Relaxed structures from a DFT study of atomic H adsorbed on Si-terminated TaSi2(10-12) precovered with 13.8 H per nm²

They can include metastable forms and reference structures, such as a clean host or a free molecule. Learned potentials proposed many of the starting structures, and made any amorphous part.

A slab (H22Si60Ta27), relaxed in rev-vdW-DF2 with the first 45 atoms held:
109
Lattice="14.3049 0 0 -4.6427 10.6756 0 0 0 22.5" pbc="T T F"
Si 10.787 1.638 6
Si 6.519 2.264 6.038
Si -0.298 5.197 6
Si 9.74 5.822 6.038
Si 2.923 8.755 6
Si -1.344 9.381 6.038
Si 13.721 0.529 6.488
Si 2.636 4.087 6.488
Si 5.857 7.646 6.488
Ta 8.317 0.564 6.88
Si 4.068 1.101 6.86
Ta 11.538 4.123 6.88
Si 7.289 4.66 6.86
Ta 0.454 7.681 6.88
Si 10.509 8.218 6.86
Ta 0.257 3.004 7.31
Ta 3.478 6.563 7.31
Ta 6.698 10.121 7.31
Ta 1.67 0.107 7.74
Ta 4.891 3.665 7.74
Ta 8.112 7.224 7.74
Si 9.069 3.049 7.759
Si -2.015 6.607 7.759
Si 1.205 10.166 7.759
Si 12.182 1.921 8.132
Si 1.098 5.48 8.132
Si 4.319 9.038 8.132
Si 6.761 2.045 8.581
Si 2.493 2.671 8.62
Si 9.981 5.604 8.581
Si 5.714 6.229 8.62
Si -1.103 9.162 8.581
Si 8.935 9.788 8.62
Si 9.695 0.936 9.069
Si -1.389 4.494 9.069
Si 1.831 8.053 9.069
Si 0.042 1.508 9.442
Si 3.263 5.067 9.442
Si 6.483 8.625 9.442
Ta 4.291 0.971 9.461
Ta 7.512 4.53 9.461
Ta 10.733 8.088 9.461
Ta 10.536 3.411 9.891
Ta -0.548 6.97 9.891
Ta 2.672 10.528 9.891
Ta 11.957 0.519 10.293
Si 5.052 3.488 10.325
Ta 0.875 4.064 10.302
Si 8.247 7.01 10.348
Ta 4.073 7.625 10.286
Si -2.814 10.602 10.318
Si 8.195 2.283 10.721
Si 11.399 5.838 10.668
Si 0.311 9.403 10.671
Si 12.78 3.065 11.144
Si 1.689 6.605 11.145
Si 9.213 9.621 11.215
Si 4.939 10.176 11.195
Si 5.926 6.053 11.329
Si 2.731 2.487 11.446
Si 8.956 4.89 11.622
Si 5.689 1.359 11.679
Si -2.189 8.458 11.655
Ta 0.307 1.442 12.019
Ta 3.481 4.989 12.037
Si 2.511 8.965 12.042
Si 10.381 1.875 12.091
Si -0.71 5.422 12.087
Ta 6.76 8.539 12.095
Ta 3.398 0.15 12.432
Ta 6.632 3.754 12.379
Ta 9.742 7.344 12.496
Ta 11.211 4.411 12.838
Si 12.23 0.468 12.892
Ta 7.946 0.8 12.887
Si 1.013 3.909 12.948
Si 4.226 7.363 12.904
Ta 0.075 7.95 12.864
H 8.31 8.415 13.281
Si 4.338 2.976 13.424
Si -3.73 10.013 13.408
Si 7.273 6.161 13.452
Si -2.274 6.728 13.5
Si 1.002 10.276 13.488
H 0.825 1.093 13.74
Si 13.019 2.732 13.796
H 3.833 4.604 13.796
Si 1.752 6.122 13.789
H 8.866 6.364 13.932
H 6.38 9.133 13.883
Si 4.744 9.435 13.931
H -2.155 10.15 13.966
H 4.308 0.483 14.094
Si 8.451 3.216 14.119
H 5.913 3.512 14.083
H 10.686 7.603 14.149
H 9.983 3.747 14.232
H 8.853 1.583 14.377
H -1.18 7.499 14.421
H 0.876 8.835 14.402
H 6.719 0.367 14.454
H 11.826 5.338 14.454
H 3.902 2.63 14.812
H 6.723 6.455 14.822
H -4.234 9.846 14.809
H -0.952 2.435 15.239
H 2.117 5.92 15.241
H 4.802 9.108 15.407
H 8.257 3.47 15.589

A slab (H21Si60Ta27), relaxed in rev-vdW-DF2 with the first 45 atoms held:
108
Lattice="14.3049 0 0 -4.6427 10.6756 0 0 0 22.5" pbc="T T F"
Si 10.787 1.638 6
Si 6.519 2.264 6.038
Si -0.298 5.197 6
Si 9.74 5.822 6.038
Si 2.923 8.755 6
Si -1.344 9.381 6.038
Si 13.721 0.529 6.488
Si 2.636 4.087 6.488
Si 5.857 7.646 6.488
Ta 8.317 0.564 6.88
Si 4.068 1.101 6.86
Ta 11.538 4.123 6.88
Si 7.289 4.66 6.86
Ta 0.454 7.681 6.88
Si 10.509 8.218 6.86
Ta 0.257 3.004 7.31
Ta 3.478 6.563 7.31
Ta 6.698 10.121 7.31
Ta 1.67 0.107 7.74
Ta 4.891 3.665 7.74
Ta 8.112 7.224 7.74
Si 9.069 3.049 7.759
Si -2.015 6.607 7.759
Si 1.205 10.166 7.759
Si 12.182 1.921 8.132
Si 1.098 5.48 8.132
Si 4.319 9.038 8.132
Si 6.761 2.045 8.581
Si 2.493 2.671 8.62
Si 9.981 5.604 8.581
Si 5.714 6.229 8.62
Si -1.103 9.162 8.581
Si 8.935 9.788 8.62
Si 9.695 0.936 9.069
Si -1.389 4.494 9.069
Si 1.831 8.053 9.069
Si 0.042 1.508 9.442
Si 3.263 5.067 9.442
Si 6.483 8.625 9.442
Ta 4.291 0.971 9.461
Ta 7.512 4.53 9.461
Ta 10.733 8.088 9.461
Ta 10.536 3.411 9.891
Ta -0.548 6.97 9.891
Ta 2.672 10.528 9.891
Ta 11.948 0.504 10.301
Si 5.045 3.487 10.326
Ta 0.875 4.067 10.311
Si 8.255 6.994 10.33
Ta 4.084 7.638 10.296
Si -2.815 10.612 10.321
Si 8.189 2.288 10.707
Si 11.403 5.835 10.664
Si 0.317 9.405 10.675
Si 12.777 3.064 11.151
Si 1.707 6.635 11.156
Si 9.21 9.613 11.215
Si 4.933 10.165 11.155
Si 5.923 6.049 11.317
Si 2.713 2.498 11.479
Si 8.953 4.886 11.619
Si 5.674 1.363 11.675
Si -2.2 8.465 11.657
Ta 0.259 1.422 12.048
Ta 3.486 5.007 12.047
Ta 6.796 8.517 12.017
Si 10.354 1.907 12.086
Si -0.707 5.431 12.091
Si 2.551 8.973 12.094
Ta 3.394 0.147 12.432
Ta 6.628 3.754 12.379
Ta 9.714 7.347 12.504
Ta 11.203 4.412 12.837
Si 12.09 0.416 12.928
Ta 7.941 0.844 12.875
Si 4.349 7.503 12.939
Ta 0.069 7.961 12.87
Si 1.009 3.931 12.96
H 8.277 8.414 13.312
Si 4.338 3.003 13.44
Si 7.286 6.14 13.426
Si -3.721 10.013 13.409
Si -2.28 6.739 13.489
Si 1.006 10.289 13.489
H 0.759 1.094 13.773
Si 13.035 2.779 13.803
H 3.843 4.64 13.81
Si 1.802 6.178 13.79
Si 5.179 9.849 13.771
H 8.876 6.349 13.928
H -2.151 10.179 13.978
H 4.304 0.505 14.086
Si 8.467 3.241 14.106
H 5.914 3.535 14.087
H 10.678 7.577 14.152
H 9.995 3.797 14.251
H 6.715 0.398 14.449
H 8.853 1.602 14.369
H 11.827 5.346 14.441
H -1.192 7.514 14.419
H 0.875 8.848 14.405
H 3.904 2.649 14.825
H 6.738 6.495 14.78
H -4.207 9.799 14.81
H 2.142 5.964 15.246
H 5.51 9.565 15.216
H -0.961 2.481 15.252
H 8.267 3.492 15.576
